DFT results

According to r²SCAN+rVV10, the 180° domain wall on (21-30) in wurtzite ZnO (an IDB* with a kink every 2½ cells, whose step moves those kinks, at -2% biaxial strain across the polar axis) (remark: this method missed its lab check) has a domain-wall expansion (wall-normal) of 9 pm.
At the r²SCAN+rVV10 level, w-GaN with a 180° domain wall on (31-40) (an IDB* with a kink every 3½ cells, whose step moves those kinks) (remark: this method missed its lab check) shows a domain-wall expansion (wall-normal) of 5 pm.